Calculated properties

With DFT-LDA, we obtain for the (110) surface of PdNiZnIn (F-43m) (8.7 Å film) a mean density of states in a window of roughly ±0.2 eV centred on E_F of 0.504 states/eV per atom. With HISS, we obtain for an ordered Ba1.5Sr1.5Mg(100) slab (No. 71) (slab thickness = 8.9 Å) a mean density of states in a window of roughly ±0.2 eV centred on E_F of 1.066 states/eV per atom. Calculations on Y4AlCl5 (C2/m) with r2SCAN meta-GGA yield a mean density of states in a window of roughly ±0.2 eV centred on E_F of 0.325 states/eV per atom. Calculations on Mg2LaPd (Cmcm) with rev-vdW-DF2 yield a mean density of states in a window of roughly ±0.2 eV centred on E_F of 0.603 states/eV per atom. With BEEF-vdW, we obtain for Sc5SnBi4 (No. 87) a mean density of states in a window of roughly ±0.2 eV centred on E_F of 0.323 states/eV per atom. Calculations on the (11-20) surface of SrAg2Zn (R3m) (9.1 Å film) with r2SCAN+rVV10 yield a mean density of states in a window of roughly ±0.2 eV centred on E_F of 0.405 states/eV per atom. Calculations on the (101) surface of Ta5Rh4Pt (P4/mmm) (5.6 Å film) with DFT (PBEsol) yield a mean density of states in a window of roughly ±0.2 eV centred on E_F of 1.057 states/eV per atom. Calculations on a Cu2SnP2(11-20) slab (No. 164) (slab thickness = 5.7 Å) with optPBE-vdW yield a mean density of states in a window of roughly ±0.2 eV centred on E_F of 0.573 states/eV per atom. With r2SCAN+SOC, we obtain for MgLaAgSi2 (I-4m2) a mean density of states in a window of roughly ±0.2 eV centred on E_F of 0.418 states/eV per atom. Calculations on a NiBi4(100) slab (No. 125) (slab thickness = 13.0 Å) with r2SCAN meta-GGA (remark: doubtful) yield a mean density of states in a window of roughly ±0.2 eV centred on E_F of 0.527 states/eV per atom. Calculations on a LaPtGe3(100) slab (No. 107) (slab thickness = 9.0 Å) with WC (remark: doubtful) yield a mean density of states in a window of roughly ±0.2 eV centred on E_F of 0.295 states/eV per atom. Calculations on an Au4ZnGe(010) slab (No. 70) (slab thickness = 6.7 Å) with vdW-DF2 yield a mean density of states in a window of roughly ±0.2 eV centred on E_F of 0.463 states/eV per atom. With rev-vdW-DF2, we obtain for the (110) surface of ZrTaRu (I4mm) (11.3 Å film) a mean density of states in a window of roughly ±0.2 eV centred on E_F of 0.858 states/eV per atom. With r2SCAN meta-GGA, we obtain for a ReB2-type ruthenium diboride(11-20) slab (slab thickness = 8.7 Å) a mean density of states in a window of roughly ±0.2 eV centred on E_F of 0.287 states/eV per atom. With DFT (PBEsol), we obtain for Au3Ag7 (No. 12) a mean density of states in a window of roughly ±0.2 eV centred on E_F of 0.273 states/eV per atom, a Hill-averaged shear modulus G_H of 34.88 GPa, a Hill-averaged Young's modulus of 96.34 GPa, a VRH Poisson's ratio of 0.381, a polycrystalline longitudinal elastic wave velocity v_l of 3.685 km s⁻¹ and a transverse sound velocity v_t of the polycrystalline aggregate of 1.616 km s⁻¹. With r2SCAN-L, we obtain for HfGa2 (No. 65) a mean density of states in a window of roughly ±0.2 eV centred on E_F of 0.304 states/eV per atom.